[r2SCAN] InPdRuZr (F-43m): volume-specific absorption cross-section σ_abs/V of a small sphere in H₂O (400–700 nm) = 13 μm²/μm³, volume-specific absorption cross-section σ_abs/V of a small sphere in H₂O (700–1350 nm) = 6.6 μm²/μm³
[r2SCAN] SnIn3RhBa (Pmma): volume-specific absorption cross-section σ_abs/V of a small sphere in H₂O (400–700 nm) = 15 μm²/μm³, volume-specific absorption cross-section σ_abs/V of a small sphere in H₂O (700–1350 nm) = 3.6 μm²/μm³
[r2SCAN] NdRhSi2 (Cmcm): volume-specific absorption cross-section σ_abs/V of a small sphere in H₂O (400–700 nm) = 19 μm²/μm³, volume-specific absorption cross-section σ_abs/V of a small sphere in H₂O (700–1350 nm) = 7.9 μm²/μm³
[r2SCAN] Ag5Ba6Ge (Immm): volume-specific absorption cross-section σ_abs/V of a small sphere in H₂O (400–700 nm) = 23 μm²/μm³, volume-specific absorption cross-section σ_abs/V of a small sphere in H₂O (700–1350 nm) = 11 μm²/μm³
[r2SCAN] Zn16AuY2 (R3m): volume-specific absorption cross-section σ_abs/V of a small sphere in H₂O (400–700 nm) = 11 μm²/μm³, volume-specific absorption cross-section σ_abs/V of a small sphere in H₂O (700–1350 nm) = 4.6 μm²/μm³
[r2SCAN] Pt3TaY2Si4 (P-4m2): volume-specific absorption cross-section σ_abs/V of a small sphere in H₂O (400–700 nm) = 16 μm²/μm³, volume-specific absorption cross-section σ_abs/V of a small sphere in H₂O (700–1350 nm) = 4.9 μm²/μm³
[r2SCAN] PdSi3As2 (P1): volume-specific absorption cross-section σ_abs/V of a small sphere in H₂O (400–700 nm) = 8.9 μm²/μm³, volume-specific absorption cross-section σ_abs/V of a small sphere in H₂O (700–1350 nm) = 2.3 μm²/μm³
[r2SCAN] In7Pd5Ca (Imm2): volume-specific absorption cross-section σ_abs/V of a small sphere in H₂O (400–700 nm) = 20 μm²/μm³, volume-specific absorption cross-section σ_abs/V of a small sphere in H₂O (700–1350 nm) = 4.1 μm²/μm³
[r2SCAN] Al8Co4Sr (I4/mmm): volume-specific absorption cross-section σ_abs/V of a small sphere in H₂O (400–700 nm) = 13 μm²/μm³, volume-specific absorption cross-section σ_abs/V of a small sphere in H₂O (700–1350 nm) = 5.7 μm²/μm³
[r2SCAN] Rh4TmB4 (P4_2/nmc): volume-specific absorption cross-section σ_abs/V of a small sphere in H₂O (400–700 nm) = 14 μm²/μm³, volume-specific absorption cross-section σ_abs/V of a small sphere in H₂O (700–1350 nm) = 5.2 μm²/μm³
[r2SCAN] RhNiMgSc (P4mm): volume-specific absorption cross-section σ_abs/V of a small sphere in H₂O (400–700 nm) = 23 μm²/μm³, volume-specific absorption cross-section σ_abs/V of a small sphere in H₂O (700–1350 nm) = 4.7 μm²/μm³
[r2SCAN] RuO2 (Pa-3): volume-specific absorption cross-section σ_abs/V of a small sphere in H₂O (400–700 nm) = 25 μm²/μm³, volume-specific absorption cross-section σ_abs/V of a small sphere in H₂O (700–1350 nm) = 6.8 μm²/μm³
[r2SCAN] VMnIrGa (I-4m2): volume-specific absorption cross-section σ_abs/V of a small sphere in H₂O (400–700 nm) = 11 μm²/μm³, volume-specific absorption cross-section σ_abs/V of a small sphere in H₂O (700–1350 nm) = 4.3 μm²/μm³
[r2SCAN] Rh2NiBa (R-3m): volume-specific absorption cross-section σ_abs/V of a small sphere in H₂O (400–700 nm) = 16 μm²/μm³, volume-specific absorption cross-section σ_abs/V of a small sphere in H₂O (700–1350 nm) = 2.8 μm²/μm³
[r2SCAN] RuScH (Pmma): volume-specific absorption cross-section σ_abs/V of a small sphere in H₂O (400–700 nm) = 12 μm²/μm³, volume-specific absorption cross-section σ_abs/V of a small sphere in H₂O (700–1350 nm) = 3.6 μm²/μm³
[r2SCAN] HfAuAl (P-62m): volume-specific absorption cross-section σ_abs/V of a small sphere in H₂O (400–700 nm) = 12 μm²/μm³, volume-specific absorption cross-section σ_abs/V of a small sphere in H₂O (700–1350 nm) = 3.7 μm²/μm³